{"compound": "CaNi5Si2", "space_group": "I4/mmm", "system": "spin-orbit: if heavy", "method": "anisotropic Eliashberg theory in r2SCAN", "anisotropic Eliashberg Tc with the r2SCAN functional (incl. SOC correction, if any) [K]": 0.0}
{"compound": "Li5Ba3Cd2", "space_group": "P4/mbm", "method": "anisotropic Eliashberg theory in r2SCAN", "anisotropic Eliashberg Tc with the r2SCAN functional (incl. SOC correction, if any) [K]": 0.8}
{"compound": "Zr6C2N", "space_group": "P42/mnm", "method": "anisotropic Eliashberg theory in r2SCAN", "anisotropic Eliashberg Tc with the r2SCAN functional (incl. SOC correction, if any) [K]": 1.5}
{"compound": "Pd4Se", "space_group": "P-421c", "method": "anisotropic Eliashberg theory in r2SCAN", "anisotropic Eliashberg Tc with the r2SCAN functional (incl. SOC correction, if any) [K]": 0.0}
{"compound": "Ti4BN2", "space_group": "Cmcm", "system": "spin-orbit: if heavy", "method": "anisotropic Eliashberg theory in r2SCAN", "anisotropic Eliashberg Tc with the r2SCAN functional (incl. SOC correction, if any) [K]": 1.4}
{"compound": "AlZr3N2", "space_group": "P6_3/mmc", "method": "anisotropic Eliashberg theory in r2SCAN", "anisotropic Eliashberg Tc with the r2SCAN functional (incl. SOC correction, if any) [K]": 1.4}
{"compound": "ScCu3Al2", "space_group": "P63/mmc", "method": "anisotropic Eliashberg theory in r2SCAN", "anisotropic Eliashberg Tc with the r2SCAN functional (incl. SOC correction, if any) [K]": 0.0}
{"compound": "Zr2Se", "space_group": "P6_3/mmc", "method": "anisotropic Eliashberg theory in r2SCAN", "anisotropic Eliashberg Tc with the r2SCAN functional (incl. SOC correction, if any) [K]": 0.0}
{"compound": "Nb2Si", "space_group": "I4/mcm", "method": "anisotropic Eliashberg theory in r2SCAN", "anisotropic Eliashberg Tc with the r2SCAN functional (incl. SOC correction, if any) [K]": 0.4}
{"compound": "Pr4As3Se", "space_group": "Cmmm", "method": "anisotropic Eliashberg theory in r2SCAN", "anisotropic Eliashberg Tc with the r2SCAN functional (incl. SOC correction, if any) [K]": 0.0}
{"compound": "CuAl2Se4", "space_group": "I-4", "system": "spin-orbit: if heavy", "method": "anisotropic Eliashberg theory in r2SCAN", "anisotropic Eliashberg Tc with the r2SCAN functional (incl. SOC correction, if any) [K]": 1.2}
{"compound": "rhombohedral Ni3S2", "method": "anisotropic Eliashberg theory in r2SCAN", "anisotropic Eliashberg Tc with the r2SCAN functional (incl. SOC correction, if any) [K]": 0.0}
{"compound": "Ga2Ti7O6", "space_group": "C2/m", "method": "anisotropic Eliashberg theory in r2SCAN", "anisotropic Eliashberg Tc with the r2SCAN functional (incl. SOC correction, if any) [K]": 0.3}
{"compound": "ScTi4N5", "space_group": "I4/m", "system": "spin-orbit: if heavy", "method": "anisotropic Eliashberg theory in r2SCAN", "anisotropic Eliashberg Tc with the r2SCAN functional (incl. SOC correction, if any) [K]": 10.3}
{"compound": "SrCu5P2", "space_group": "Immm", "method": "anisotropic Eliashberg theory in r2SCAN", "anisotropic Eliashberg Tc with the r2SCAN functional (incl. SOC correction, if any) [K]": 0.1}
{"compound": "ZrNi5B2", "space_group": "Immm", "method": "anisotropic Eliashberg theory in r2SCAN", "anisotropic Eliashberg Tc with the r2SCAN functional (incl. SOC correction, if any) [K]": 0.0}